At the PBEsol+D3(BJ) level, Na2Li4CdCl8 (#139) (remark: doubtful: the cell and its end members may not have kept one structure) shows an excess enthalpy over a mechanical mixture of Fm-3m Na6CdCl8 and Fm-3m Li6CdCl8 of 26.46 meV per atom.